DFT results

Formula & Symmetry & Case & Theory & Remark & Result \\
\hline
GaN & P63mc & wurtzite structure, in biaxial tension in (0001), equal strains in the plane, free along its normal & RPBE & - & in-plane Cauchy stress (σ$_1$ + σ$_2$)/2 under 12% biaxial strain 25.7 GPa; in-plane Cauchy stress (σ$_1$ + σ$_2$)/2 under 14% biaxial strain 26.9 GPa; in-plane Cauchy stress (σ$_1$ + σ$_2$)/2 under 16% biaxial strain 27.4 GPa; in-plane Cauchy stress (σ$_1$ + σ$_2$)/2 under 17% biaxial strain 27.4 GPa; in-plane Cauchy stress (σ$_1$ + σ$_2$)/2 under 18% biaxial strain 17.3 GPa \\
SiO$_2$ & P3$_1$21, no. 152 & α-quartz structure, in biaxial tension in (11-20), equal strains in the plane, free along its normal & DFT-r2SCAN & - & in-plane Cauchy stress (σ$_1$ + σ$_2$)/2 under 16% biaxial strain 27.8 GPa; in-plane Cauchy stress (σ$_1$ + σ$_2$)/2 under 18% biaxial strain 31.4 GPa; in-plane Cauchy stress (σ$_1$ + σ$_2$)/2 under 20% biaxial strain 34.8 GPa; in-plane Cauchy stress (σ$_1$ + σ$_2$)/2 under 22% biaxial strain 38.0 GPa; in-plane Cauchy stress (σ$_1$ + σ$_2$)/2 under 24% biaxial strain 40.9 GPa \\
MoSi$_2$ & I4/mmm, no. 139 & C11b structure, in biaxial tension in (100), equal strains in the plane, free along its normal & RPBE & - & in-plane Cauchy stress (σ$_1$ + σ$_2$)/2 under 0.8% biaxial strain 3.63 GPa; in-plane Cauchy stress (σ$_1$ + σ$_2$)/2 under 2% biaxial strain 8.59 GPa; in-plane Cauchy stress (σ$_1$ + σ$_2$)/2 under 4% biaxial strain 15.6 GPa; in-plane Cauchy stress (σ$_1$ + σ$_2$)/2 under 6% biaxial strain 20.9 GPa; in-plane Cauchy stress (σ$_1$ + σ$_2$)/2 under 8% biaxial strain 24.6 GPa \\
Si3N4 & P63/m & β-Si3N4-type structure, in biaxial tension in (0001), equal strains in the plane, free along its normal & RPBE & - & in-plane Cauchy stress (σ$_1$ + σ$_2$)/2 under 12% biaxial strain 38.6 GPa; in-plane Cauchy stress (σ$_1$ + σ$_2$)/2 under 14% biaxial strain 37.2 GPa \\
GaAs & F$\bar{4}$3m, no. 216 & in biaxial tension in (100), equal strains in the plane, free along its normal & DFT-r2SCAN & - & in-plane Cauchy stress (σ$_1$ + σ$_2$)/2 under 0.8% biaxial strain 0.96 GPa; in-plane Cauchy stress (σ$_1$ + σ$_2$)/2 under 2% biaxial strain 2.30 GPa; in-plane Cauchy stress (σ$_1$ + σ$_2$)/2 under 4% biaxial strain 4.29 GPa; in-plane Cauchy stress (σ$_1$ + σ$_2$)/2 under 6% biaxial strain 5.98 GPa; in-plane Cauchy stress (σ$_1$ + σ$_2$)/2 under 8% biaxial strain 7.40 GPa; in-plane Cauchy stress (σ$_1$ + σ$_2$)/2 under 10% biaxial strain 8.60 GPa \\
Ta & Im$\bar{3}$m, no. 229 & in biaxial tension in (100), equal strains in the plane, free along its normal & DFT-r2SCAN & - & in-plane Cauchy stress (σ$_1$ + σ$_2$)/2 under 5% biaxial strain 5.96 GPa; in-plane Cauchy stress (σ$_1$ + σ$_2$)/2 under 6% biaxial strain 7.19 GPa; in-plane Cauchy stress (σ$_1$ + σ$_2$)/2 under 8% biaxial strain 11.3 GPa; in-plane Cauchy stress (σ$_1$ + σ$_2$)/2 under 10% biaxial strain 16.1 GPa; in-plane Cauchy stress (σ$_1$ + σ$_2$)/2 under 12% biaxial strain 20.4 GPa; in-plane Cauchy stress (σ$_1$ + σ$_2$)/2 under 14% biaxial strain 23.8 GPa \\
NiSi & Pnma, no. 62 & MnP-type structure, axes b < a < c, in biaxial tension in (001), equal strains in the plane, free along its normal & DFT-PBEsol & the structure may change to another form before the highest stress; not well converged with the k-mesh, so an early peak may not be real & in-plane Cauchy stress (σ$_1$ + σ$_2$)/2 under 15.2% biaxial strain 15.2 GPa; in-plane Cauchy stress (σ$_1$ + σ$_2$)/2 under 15.5% biaxial strain 13.4 GPa; in-plane Cauchy stress (σ$_1$ + σ$_2$)/2 under 16% biaxial strain 12.4 GPa \\
AlN & P63mc & wurtzite structure, in biaxial tension in (0001), equal strains in the plane, free along its normal & RPBE & - & in-plane Cauchy stress (σ$_1$ + σ$_2$)/2 under 0.8% biaxial strain 3.38 GPa; in-plane Cauchy stress (σ$_1$ + σ$_2$)/2 under 2% biaxial strain 8.02 GPa; in-plane Cauchy stress (σ$_1$ + σ$_2$)/2 under 4% biaxial strain 14.7 GPa; in-plane Cauchy stress (σ$_1$ + σ$_2$)/2 under 6% biaxial strain 20.0 GPa; in-plane Cauchy stress (σ$_1$ + σ$_2$)/2 under 8% biaxial strain 23.3 GPa; in-plane Cauchy stress (σ$_1$ + σ$_2$)/2 under 8.5% biaxial strain 23.2 GPa \\
SiC & P63mc & 4H polytype, in biaxial tension in (10-10), equal strains in the plane, free along its normal & DFT-r2SCAN & - & in-plane Cauchy stress (σ$_1$ + σ$_2$)/2 under 12% biaxial strain 42.4 GPa; in-plane Cauchy stress (σ$_1$ + σ$_2$)/2 under 14% biaxial strain 45.0 GPa \\
Ru & P6$_3$/mmc, no. 194 & in biaxial tension in (10-10), equal strains in the plane, free along its normal & DFT-PBEsol & - & in-plane Cauchy stress (σ$_1$ + σ$_2$)/2 under 0.8% biaxial strain 5.63 GPa; in-plane Cauchy stress (σ$_1$ + σ$_2$)/2 under 2% biaxial strain 13.3 GPa; in-plane Cauchy stress (σ$_1$ + σ$_2$)/2 under 4% biaxial strain 24.1 GPa \\
TiN & Fm$\bar{3}$m, no. 225 & in biaxial tension in (100), equal strains in the plane, free along its normal & RPBE & - & in-plane Cauchy stress (σ$_1$ + σ$_2$)/2 under 0.8% biaxial strain 4.68 GPa; in-plane Cauchy stress (σ$_1$ + σ$_2$)/2 under 2% biaxial strain 10.7 GPa; in-plane Cauchy stress (σ$_1$ + σ$_2$)/2 under 4% biaxial strain 18.7 GPa \\
C & Fd-3m & in biaxial tension in (100), equal strains in the plane, free along its normal & RPBE & - & in-plane Cauchy stress (σ$_1$ + σ$_2$)/2 under 24% biaxial strain 105.8 GPa; in-plane Cauchy stress (σ$_1$ + σ$_2$)/2 under 26% biaxial strain 105.8 GPa; in-plane Cauchy stress (σ$_1$ + σ$_2$)/2 under 28% biaxial strain 105.2 GPa; in-plane Cauchy stress (σ$_1$ + σ$_2$)/2 under 30% biaxial strain 103.9 GPa; in-plane Cauchy stress (σ$_1$ + σ$_2$)/2 under 32% biaxial strain 102.3 GPa \\
TiSi$_2$ & Fddd, no. 70 & C54 structure, axes b < a < c, in biaxial tension in (100), equal strains in the plane, free along its normal & RPBE & past the first instability in r2SCAN & in-plane Cauchy stress (σ$_1$ + σ$_2$)/2 under 10% biaxial strain 23.0 GPa; in-plane Cauchy stress (σ$_1$ + σ$_2$)/2 under 12% biaxial strain 23.9 GPa; in-plane Cauchy stress (σ$_1$ + σ$_2$)/2 under 14% biaxial strain 23.7 GPa; in-plane Cauchy stress (σ$_1$ + σ$_2$)/2 under 16% biaxial strain 17.5 GPa \\
Ir & Fm-3m & in biaxial tension in (110), equal strains in the plane, free along its normal & DFT-r2SCAN & - & in-plane Cauchy stress (σ$_1$ + σ$_2$)/2 under 0.8% biaxial strain 6.25 GPa; in-plane Cauchy stress (σ$_1$ + σ$_2$)/2 under 2% biaxial strain 14.8 GPa; in-plane Cauchy stress (σ$_1$ + σ$_2$)/2 under 4% biaxial strain 26.7 GPa; in-plane Cauchy stress (σ$_1$ + σ$_2$)/2 under 6% biaxial strain 35.9 GPa \\
Ga$_2$O$_3$ & C2/m, no. 12 & β-gallia-type structure, axes b < c < a, β = 104°, in biaxial tension in (001), equal strains in the plane, free along its normal & RPBE & - & in-plane Cauchy stress (σ$_1$ + σ$_2$)/2 under 0.8% biaxial strain 2.41 GPa; in-plane Cauchy stress (σ$_1$ + σ$_2$)/2 under 2% biaxial strain 5.90 GPa; in-plane Cauchy stress (σ$_1$ + σ$_2$)/2 under 4% biaxial strain 11.2 GPa \\
Cu & Fm$\bar{3}$m, no. 225 & in biaxial tension in (110), equal strains in the plane, free along its normal & RPBE & past the first instability in r2SCAN & in-plane Cauchy stress (σ$_1$ + σ$_2$)/2 under 8% biaxial strain 13.2 GPa; in-plane Cauchy stress (σ$_1$ + σ$_2$)/2 under 10% biaxial strain 15.2 GPa; in-plane Cauchy stress (σ$_1$ + σ$_2$)/2 under 12% biaxial strain 16.6 GPa; in-plane Cauchy stress (σ$_1$ + σ$_2$)/2 under 14% biaxial strain 17.7 GPa; in-plane Cauchy stress (σ$_1$ + σ$_2$)/2 under 16% biaxial strain 18.4 GPa; in-plane Cauchy stress (σ$_1$ + σ$_2$)/2 under 18% biaxial strain 18.9 GPa \\
Rh & Fm$\bar{3}$m, no. 225 & in biaxial tension in (111), equal strains in the plane, free along its normal & RPBE & past the first instability in r2SCAN & in-plane Cauchy stress (σ$_1$ + σ$_2$)/2 under 10% biaxial strain 27.5 GPa; in-plane Cauchy stress (σ$_1$ + σ$_2$)/2 under 12% biaxial strain 28.8 GPa; in-plane Cauchy stress (σ$_1$ + σ$_2$)/2 under 14% biaxial strain 29.1 GPa; in-plane Cauchy stress (σ$_1$ + σ$_2$)/2 under 16% biaxial strain 28.5 GPa \\
Al & Fm$\bar{3}$m, no. 225 & in biaxial tension in (111), equal strains in the plane, free along its normal & DFT-r2SCAN & - & in-plane Cauchy stress (σ$_1$ + σ$_2$)/2 under 0.8% biaxial strain 1.29 GPa; in-plane Cauchy stress (σ$_1$ + σ$_2$)/2 under 2% biaxial strain 2.94 GPa; in-plane Cauchy stress (σ$_1$ + σ$_2$)/2 under 4% biaxial strain 5.09 GPa; in-plane Cauchy stress (σ$_1$ + σ$_2$)/2 under 6% biaxial strain 6.71 GPa; in-plane Cauchy stress (σ$_1$ + σ$_2$)/2 under 8% biaxial strain 7.72 GPa; in-plane Cauchy stress (σ$_1$ + σ$_2$)/2 under 10% biaxial strain 8.29 GPa \\
Mo & Im$\bar{3}$m, no. 229 & in biaxial tension in (110), equal strains in the plane, free along its normal & DFT-r2SCAN & - & in-plane Cauchy stress (σ$_1$ + σ$_2$)/2 under 10% biaxial strain 23.1 GPa; in-plane Cauchy stress (σ$_1$ + σ$_2$)/2 under 11% biaxial strain 22.2 GPa; in-plane Cauchy stress (σ$_1$ + σ$_2$)/2 under 12% biaxial strain 20.9 GPa \\
WSi$_2$ & I4/mmm, no. 139 & C11b structure, in biaxial tension in (001), equal strains in the plane, free along its normal & DFT-PBEsol & past the first instability in r2SCAN & in-plane Cauchy stress (σ$_1$ + σ$_2$)/2 under 14% biaxial strain 38.5 GPa; in-plane Cauchy stress (σ$_1$ + σ$_2$)/2 under 16% biaxial strain 39.0 GPa; in-plane Cauchy stress (σ$_1$ + σ$_2$)/2 under 18% biaxial strain 38.2 GPa \\
Si & Fd-3m & in biaxial tension in (110), equal strains in the plane, free along its normal & DFT-r2SCAN & - & in-plane Cauchy stress (σ$_1$ + σ$_2$)/2 under 12% biaxial strain 17.3 GPa; in-plane Cauchy stress (σ$_1$ + σ$_2$)/2 under 14% biaxial strain 18.2 GPa; in-plane Cauchy stress (σ$_1$ + σ$_2$)/2 under 16% biaxial strain 18.6 GPa; in-plane Cauchy stress (σ$_1$ + σ$_2$)/2 under 18% biaxial strain 18.7 GPa; in-plane Cauchy stress (σ$_1$ + σ$_2$)/2 under 20% biaxial strain 18.5 GPa; in-plane Cauchy stress (σ$_1$ + σ$_2$)/2 under 22% biaxial strain 17.9 GPa \\